Calculated properties

## intermetallic ZrPt4In (Cmcm, orthorhombic)
r2SCAN results
unscreened intraband plasma energy: 3.46 eV
lowest principal unscreened plasma frequency: 2.65 eV
ħω of the lowest plasmon: 12.50 eV
total solar absorptance of an opaque surface: 45 %
light transmittance τv of a 10 nm layer: 18 %
energy width ΔE of the hyperbolic window: 0.00 eV

## NiZnGa4 (I4/mcm)
r2SCAN results
unscreened intraband plasma energy: 5.91 eV
lowest principal unscreened plasma frequency: 5.05 eV
ħω of the lowest plasmon: 14.65 eV
localized surface plasmon resonance quality factor −ε1/ε2 at 633 nm: 0.22
total solar absorptance of an opaque surface: 30 %
light transmittance τv of a 10 nm layer: 12 %

## HfMo (Imma)
r2SCAN results
unscreened intraband plasma energy: 5.10 eV
lowest principal unscreened plasma frequency: 4.19 eV
ħω of the lowest plasmon: 13.80 eV
total solar absorptance of an opaque surface: 40 %
light transmittance τv of a 10 nm layer: 21 %
energy width ΔE of the hyperbolic window: 0.00 eV

## YZrTe3 (C2/m)
r2SCAN+rVV10 results
unscreened intraband plasma energy: 2.87 eV
lowest principal unscreened plasma frequency: 2.12 eV
ħω of the lowest plasmon: 16.42 eV
total solar absorptance of an opaque surface: 64 %
light transmittance τv of a 10 nm layer: 40 %
energy width ΔE of the hyperbolic window: 0.00 eV

## intermetallic HfMnGa (P6_3/mmc, hexagonal)
r2SCAN results
unscreened intraband plasma energy: 2.30 eV
ħω of the lowest plasmon: 16.38 eV
total solar absorptance of an opaque surface: 44 %
light transmittance τv of a 10 nm layer: 24 %
average interband dielectric loss factor ε″ over the 800–2500 nm band: 38

## MAX-phase V2GaN
r2SCAN results
unscreened intraband plasma energy: 2.80 eV
ħω of the lowest plasmon: 16.51 eV
total solar absorptance of an opaque surface: 46 %
light transmittance τv of a 10 nm layer: 22 %
average interband dielectric loss factor ε″ over the 800–2500 nm band: 32

## ThNi2Zn (R-3m)
r2SCAN results
unscreened intraband plasma energy: 4.69 eV
lowest principal unscreened plasma frequency: 3.81 eV
ħω of the lowest plasmon: 14.07 eV
localized surface plasmon resonance quality factor −ε1/ε2 at 633 nm: 0.17
total solar absorptance of an opaque surface: 37 %
light transmittance τv of a 10 nm layer: 22 %

## yttrium rhodium germanide YRh3Ge2 (P6_3/mmc, hexagonal)
r2SCAN results
unscreened intraband plasma energy: 5.05 eV
lowest principal unscreened plasma frequency: 3.81 eV
ħω of the lowest plasmon: 18.90 eV
total solar absorptance of an opaque surface: 45 %
light transmittance τv of a 10 nm layer: 28 %
energy width ΔE of the hyperbolic window: 0.00 eV

## intermetallic Ba2CaAlSn2 (Ibam, orthorhombic)
r2SCAN results
unscreened intraband plasma energy: 1.95 eV
lowest principal unscreened plasma frequency: 1.22 eV
ħω of the lowest plasmon: 10.44 eV
total solar absorptance of an opaque surface: 55 %
light transmittance τv of a 10 nm layer: 24 %
energy width ΔE of the hyperbolic window: 0.00 eV

## strontium zirconium nickel arsenide SrZrNi2As2 (P6_3/mmc, hexagonal)
r2SCAN results
unscreened intraband plasma energy: 3.13 eV
lowest principal unscreened plasma frequency: 0.91 eV
ħω of the lowest plasmon: 15.58 eV
total solar absorptance of an opaque surface: 54 %
light transmittance τv of a 10 nm layer: 35 %
energy width ΔE of the hyperbolic window: 0.21 eV

## intermetallic ScNb3Ru4 (Pmmm, orthorhombic)
r2SCAN results
unscreened intraband plasma energy: 4.46 eV
lowest principal unscreened plasma frequency: 3.35 eV
ħω of the lowest plasmon: 10.41 eV
total solar absorptance of an opaque surface: 41 %
light transmittance τv of a 10 nm layer: 13 %
energy width ΔE of the hyperbolic window: 0.00 eV

## yttrium ruthenium selenide Y4RuSe2 (Cmcm, orthorhombic)
r2SCAN+rVV10 results
unscreened intraband plasma energy: 1.78 eV
lowest principal unscreened plasma frequency: 1.27 eV
ħω of the lowest plasmon: 15.78 eV
total solar absorptance of an opaque surface: 55 %
light transmittance τv of a 10 nm layer: 39 %
energy width ΔE of the hyperbolic window: 0.00 eV

## intermetallic Fe5Rh (Cmmm, orthorhombic)
r2SCAN results
unscreened intraband plasma energy: 5.08 eV
lowest principal unscreened plasma frequency: 4.34 eV
ħω of the lowest plasmon: 8.91 eV
localized surface plasmon resonance quality factor −ε1/ε2 at 633 nm: 0.17
total solar absorptance of an opaque surface: 37 %
light transmittance τv of a 10 nm layer: 22 %

## intermetallic Mg8Rh2Au (C2/m, monoclinic)
r2SCAN results
unscreened intraband plasma energy: 5.02 eV
lowest principal unscreened plasma frequency: 4.83 eV
ħω of the lowest plasmon: 12.47 eV
localized surface plasmon resonance quality factor −ε1/ε2 at 633 nm: 0.36
total solar absorptance of an opaque surface: 32 %
light transmittance τv of a 10 nm layer: 25 %

## Ba2Pd4AuSn3 (P-4m2)
r2SCAN results
unscreened intraband plasma energy: 4.28 eV
lowest principal unscreened plasma frequency: 2.71 eV
ħω of the lowest plasmon: 10.89 eV
localized surface plasmon resonance quality factor −ε1/ε2 at 633 nm: 0.61
total solar absorptance of an opaque surface: 39 %
light transmittance τv of a 10 nm layer: 44 %

## Sr2Mg6Ge3 (P-62m)
r2SCAN results
unscreened intraband plasma energy: 2.41 eV
lowest principal unscreened plasma frequency: 1.81 eV
ħω of the lowest plasmon: 12.20 eV
total solar absorptance of an opaque surface: 51 %
light transmittance τv of a 10 nm layer: 22 %
energy width ΔE of the hyperbolic window: 0.00 eV

## intermetallic In5Ga2Sn (P-1, triclinic)
r2SCAN results
unscreened intraband plasma energy: 7.80 eV
lowest principal unscreened plasma frequency: 7.22 eV
ħω of the lowest plasmon: 11.92 eV
localized surface plasmon resonance quality factor −ε1/ε2 at 633 nm: 1.4
total solar absorptance of an opaque surface: 14 %
light transmittance τv of a 10 nm layer: 12 %

## Sc2Ge (P4/nmm)
r2SCAN results
unscreened intraband plasma energy: 2.17 eV
lowest principal unscreened plasma frequency: 1.99 eV
ħω of the lowest plasmon: 15.22 eV
total solar absorptance of an opaque surface: 52 %
light transmittance τv of a 10 nm layer: 22 %
energy width ΔE of the hyperbolic window: 0.00 eV

## Y2ZrAs3 (I4/mmm)
r2SCAN results
unscreened intraband plasma energy: 4.13 eV
ħω of the lowest plasmon: 17.01 eV
total solar absorptance of an opaque surface: 59 %
light transmittance τv of a 10 nm layer: 40 %
energy width ΔE of the hyperbolic window: 0.00 eV
average interband dielectric loss factor ε″ over the 800–2500 nm band: 6.0

## Y2AsSe (R-3m)
r2SCAN results
unscreened intraband plasma energy: 4.83 eV
lowest principal unscreened plasma frequency: 4.52 eV
ħω of the lowest plasmon: 1.70 eV
above-plasmon transparency window width: 0.40 eV
total solar absorptance of an opaque surface: 53 %
light transmittance τv of a 10 nm layer: 77 %

## WNi2RhPt (P21/m)
r2SCAN results
unscreened intraband plasma energy: 2.48 eV
lowest principal unscreened plasma frequency: 1.96 eV
total solar absorptance of an opaque surface: 36 %
light transmittance τv of a 10 nm layer: 11 %
energy width ΔE of the hyperbolic window: 0.00 eV
average interband dielectric loss factor ε″ over the 800–2500 nm band: 59

## intermetallic BaZn4Sn3 (P4/mmm, tetragonal)
r2SCAN results
unscreened intraband plasma energy: 4.07 eV
lowest principal unscreened plasma frequency: 3.25 eV
ħω of the lowest plasmon: 11.76 eV
localized surface plasmon resonance quality factor −ε1/ε2 at 633 nm: 0.01
total solar absorptance of an opaque surface: 39 %
light transmittance τv of a 10 nm layer: 22 %

## AlB2-type uranium diboride
r2SCAN results
unscreened intraband plasma energy: 4.79 eV
lowest principal unscreened plasma frequency: 4.42 eV
ħω of the lowest plasmon: 18.67 eV
localized surface plasmon resonance quality factor −ε1/ε2 at 633 nm: 0.09
total solar absorptance of an opaque surface: 38 %
light transmittance τv of a 10 nm layer: 14 %

## terbium nickel germanide TbNi2Ge2 (I4/mmm, tetragonal)
r2SCAN results
unscreened intraband plasma energy: 4.95 eV
lowest principal unscreened plasma frequency: 4.46 eV
ħω of the lowest plasmon: 16.52 eV
localized surface plasmon resonance quality factor −ε1/ε2 at 633 nm: 0.00
total solar absorptance of an opaque surface: 45 %
light transmittance τv of a 10 nm layer: 40 %